Calculated properties

At the DFT-r2SCAN level, Fe₃H [I4̄m2] shows a largest atomic moment of 2.87 μB, a magnetisation of 2.39 T, a size of the spin polarisation at Fermi level of 18 % and a lead of parallel spins over the best other order of 385 meV per magnetic atom.

At the r2SCAN+U level, CuRu₂O₆ [Pbcn] shows a largest atomic moment of 1.15 μB and a magnetisation of 0.00 T.

At the DFT-r2SCAN level, Co₄RhGa₈ [P4/mmm] shows a largest atomic moment of 1.12 μB, a magnetisation of 0.00 T, a size of the spin polarisation at Fermi level of 0.00 % and a lead of parallel spins over the best other order of -20 meV per magnetic atom.

At the r2SCAN+U level, MnFeF₆ [C2/c] shows a largest atomic moment of 4.08 μB and a lead of parallel spins over the best other order of -51.5 meV per magnetic atom.

According to r2SCAN+rVV10, NiSe₄ [P2₁] has a largest atomic moment of 1.13 μB, a magnetisation of 0.00 T and a size of the spin polarisation at Fermi level of 41 %.

According to DFT-r2SCAN, Sr₂HfZn [P4/nmm] (remark: the magnetic order is undecided) has a largest atomic moment of 0.02 μB, a magnetisation of 0.01 T and a size of the spin polarisation at Fermi level of 11 %.

According to r2SCAN+rVV10, VAg₂As₂ [P4̄m2] (remark: the magnetic order is undecided) has a largest atomic moment of 1.40 μB, a magnetisation of 0.12 T, a size of the spin polarisation at Fermi level of 90 % and a lead of parallel spins over the best other order of 4 meV per magnetic atom.

According to DFT-r2SCAN, Nd₂PdPb [Pnma] (remark: 4f moments left out; the magnetic order is undecided) has a largest atomic moment of 0.18 μB, a magnetisation of 0.00 T, a size of the spin polarisation at Fermi level of 0.00 % and a lead of parallel spins over the best other order of -4 meV per magnetic atom.

According to DFT-r2SCAN, Sc₂Fe₃Ge₂Si₃ [P4/mnc] (remark: the magnetic order is undecided) has a largest atomic moment of 0.93 μB, a magnetisation of 0.00 T and a size of the spin polarisation at Fermi level of 0.00 %.

At the DFT-r2SCAN level, Li7V5S12 [P-1] shows a largest atomic moment of 1.69 μB, a magnetisation of 0.24 T and a lead of parallel spins over the best other order of 5 meV per magnetic atom.

At the r2SCAN+U level, Mn₇O₈(PO₄) [I4₁/acd] shows a largest atomic moment of 4.29 μB, a magnetisation of 1.63 T, a size of the spin polarisation at Fermi level of 100 % and a lead of parallel spins over the best other order of 15 meV per magnetic atom.

At the r2SCAN+U+rVV10 level, ZnNiSb₂O₅ [P2₁/c] shows a largest atomic moment of 1.66 μB, a magnetisation of 0.00 T and a lead of parallel spins over the best other order of -1 meV per magnetic atom.

At the r2SCAN+U+rVV10 level, NiW₂O₇ [P2/c] shows a largest atomic moment of 1.68 μB, a magnetisation of 0.00 T and a lead of parallel spins over the best other order of -6 meV per magnetic atom.

According to DFT-r2SCAN, FeSn₂Ge [P3̄m1] (remark: the magnetic order is undecided) has a largest atomic moment of 2.31 μB, a magnetisation of 0.00 T, a size of the spin polarisation at Fermi level of 0.00 % and a lead of parallel spins over the best other order of -13 meV per magnetic atom.

At the r2SCAN+U level, Cu₂FeSc₄AlO₁₀ [P6̄m2] shows a largest atomic moment of 3.77 μB, a magnetisation of 0.00 T and a lead of parallel spins over the best other order of -252 meV per magnetic atom.

According to DFT-r2SCAN, Zr₆MnRu₃Ga₂O₂ [Imm2] has a largest atomic moment of 3.36 μB, a magnetisation of 0.00 T, a size of the spin polarisation at Fermi level of 0.00 % and a lead of parallel spins over the best other order of -27 meV per magnetic atom.

According to r2SCAN+rVV10, TiNi2As2 [P-3m1] (remark: the magnetic order is undecided) has a largest atomic moment of 0.14 μB, a magnetisation of 0.06 T, a size of the spin polarisation at Fermi level of 12 % and a lead of parallel spins over the best other order of 0.8 meV per magnetic atom.

At the DFT-r2SCAN level, LuFe4As2 [P42/mnm] shows a largest atomic moment of 2.77 μB, a magnetisation of 1.18 T, a size of the spin polarisation at Fermi level of 65 % and a lead of parallel spins over the best other order of 60 meV per magnetic atom.

According to DFT-r2SCAN, CeRe₄Al₂ [Cmmm] has a largest atomic moment of 0.79 μB, a magnetisation of 0.00 T, a size of the spin polarisation at Fermi level of 0.00 % and a lead of parallel spins over the best other order of -10 meV per magnetic atom.

At the r2SCAN+U level, NiScO3 [Cmcm] shows a largest atomic moment of 1.08 μB, a magnetisation of 0.00 T, a size of the spin polarisation at Fermi level of 0.00 % and a lead of parallel spins over the best other order of -38 meV per magnetic atom.

At the DFT-r2SCAN level, ScZr₈Co₉Ni₃Sn₉ [P31m] shows a largest atomic moment of 1.34 μB, a magnetisation of 0.04 T and a size of the spin polarisation at Fermi level of 67 %.

According to r2SCAN+rVV10, Ru3Se5F2 [Pca21] (remark: the magnetic order is undecided) has a largest atomic moment of 0.86 μB, a magnetisation of 0.00 T, a size of the spin polarisation at Fermi level of 0.00 % and a lead of parallel spins over the best other order of -4 meV per magnetic atom.

According to r2SCAN+U, BeMn₂F₆ [Ccce] has a largest atomic moment of 4.28 μB, a magnetisation of 0.00 T and a lead of parallel spins over the best other order of -7 meV per magnetic atom.

According to r2SCAN+U, Ni2MoO6 [P1] has a largest atomic moment of 1.70 μB, a magnetisation of 0.00 T and a lead of parallel spins over the best other order of -24 meV per magnetic atom.